First-principles data

1. Cs4CuNi3As4 in P1: GGA-PBEsol density of electronic states g(E) within roughly 0.4 eV on either side of the Fermi level 0.603 states/eV per atom, mixing energy relative to CsCuAs and CsNiAs in the C2/m structure 1.871 meV per atom